First-principles data

formula  space group  case  theory  remark  result  observed
TiAl2  I4_1/amd  (001) surface plane, 12.1 Å thick  DFT (PBE)  -  work function 4.00 eV  -
PdSn4  Ccce  (001) surface plane, 9.6 Å thick  r2SCAN meta-GGA  doubtful: it includes the strain energy of another functional's geometry  surface energy 0.66 J/m2  -
LaBi2Pb  P4/mmm  -  r2SCAN meta-GGA  -  density of states within about 0.4 eV of the Fermi level 0.580 states/eV per atom; highest zone-centre vibration of the computed cell 99.31 cm⁻¹  -
TiMoS2Se2  P3m1  -  PBE+D2  -  density of states within about 0.4 eV of the Fermi level 0.272 states/eV per atom  -
Rb2SiBrI5  I4mm  (100) surface plane, 15.8 Å thick  r2SCAN meta-GGA  -  electron affinity 5.24 eV  -
strontium bromide  Pnma  neutral bromine antisite on the strontium site, supercell size: 24 atoms  RPBE  -  net spin moment of the cell 1 μB; largest spin moment on one atom 0.320 μB  -
TiPdCdZn  Pmm2  zinc-site aluminum, 12.5% Al doping  DFT (PBE)  -  density of states within about 0.4 eV of the Fermi level 0.742 states/eV per atom  -
Bi2Se3  Pnma  (010) surface, 8.2 Å film  r2SCAN meta-GGA  -  electron affinity 4.16 eV  -
FePt2Ni2  R-3m  (10-11) surface plane, 9.1 Å thick  DFT (PBEsol)  -  surface energy 2.26 J/m2  -
ZrNiAl  P-62m  (10-10) surface plane, 6.0 Å thick  DFT (PBE)  -  mean distance to the nearest neighbour 2.544 Å; distance between the film's outermost nuclei 4.518 Å; shortest distance between two atoms 2.431 Å  -
In4AlAs2Sb3  Cm  -  PET-MAD-S 1.6 (machine-learned potential)  without LO-TO splitting  top optical phonon 331 cm-1  -
PdAu  R-3m  (11-20) surface plane, 7.2 Å thick  DFT (PBE)  -  work function 4.90 eV  -
InGaAl2Se6  R3  neutral In-on-Al antisite (site 2 of 2), 40-atom cell  RPBE+D3  doubtful  density of states within about 0.4 eV of the Fermi level 0.023 states/eV per atom  -
FeCoB2  I-4m2  -  r2SCAN meta-GGA  doubtful: it includes the strain energy of another functional's geometry  energy of formation -0.27 eV/atom  -
Si2CGe  P3m1  (11-20) surface, 6.8 Å film  DFT (PBEsol)  -  electron affinity 4.39 eV  -
In4GaAs2Sb3  Cm  neutral indium vacancy defect (next to 1 As and 3 Sb), 30-atom supercell, referenced to the pure elements  DFT (PBEsol)  -  defect formation energy 1.78 eV  -
C40 NbSi2  P6222  (0001) surface, 4.4 Å film  PET-OMat-S (machine-learned potential)  doubtful  surface energy 1.89 J/m2  -
TiTaAl2  Pmmm  (110) surface plane, 9.3 Å thick  DFT (PBEsol)  -  work function 4.56 eV  -
WIrO4  Cmmm  -  DFT (PBEsol)  -  energy of formation -1.45 eV/atom  -
beta-Si3N4  P63/m  C substituting for N (site 1 of 2), 1 in 16  DFT (PBE)  -  calculated widest gap near the Fermi level 2.530 eV; calculated gap between filled and empty levels 0.414 eV  undoped Si3N4 (amorphous): band gap 5.0 eV (stoichiometric)
Sn4S7Se  Pm  neutral tin self-interstitial, 24-atom supercell, referenced to the pure elements  PET-OMat-S+D3(BJ) (machine-learned potential)  -  defect formation energy 0.42 eV  -
Si6CGe5  P3m1  -  revTPSS  -  density of states within about 0.4 eV of the Fermi level 0.084 states/eV per atom  -
tungsten diselenide  -  2D slab  r2SCAN meta-GGA  -  ionization energy 5.34 eV  -
palladium silicide  Pnma  neutral palladium antisite on the silicon site, 24-atom supercell, Pd-rich conditions  DFT (PBEsol)  -  defect formation energy 0.52 eV  -
CdBe3SSe3  R3m  neutral cadmium vacancy defect, supercell size: 32 atoms  DFT (PBEsol)  doubtful: the moment doesn't fit the electron count, so bands are partly filled on this k-mesh  net spin moment of the cell 0.886 μB; largest spin moment on one atom 0.151 μB  -
Cd5S3Se2  R3m  (11-20) surface, 8.5 Å film  MS2  -  calculated band gap 1.81 eV  -
In2AlPAs2  Cm  (010) surface plane, 6.2 Å thick  PBE+D3(BJ)  -  ionization energy 5.15 eV  -
α-cristobalite silica  -  (001) surface plane, 8.8 Å thick  DFT (PBE)  -  electron affinity 4.35 eV  SiO2 (amorphous): electron affinity 0.9 eV (298 K)
Zn2CdS3  Cmc21  -  DFT (PBEsol)  -  calculated band gap 1.62 eV  -
antimony triselenide  -  antimony-site mercury in a sheet, 1 out of 14  DFT (PBEsol)  -  calculated widest gap near the Fermi level 0.516 eV; calculated gap between filled and empty levels 0.000 eV  -
HgSbS3  P-1  -  HSE06@PBE  -  calculated smallest direct gap 1.684 eV  -
triiron silicide  Fm-3m  (110) surface plane, 7.8 Å thick  WC  -  density of states within about 0.2 eV of the Fermi level 0.856 states/eV per atom; spin polarisation near the Fermi level -38.92 %; largest spin moment on one atom 2.667 μB  -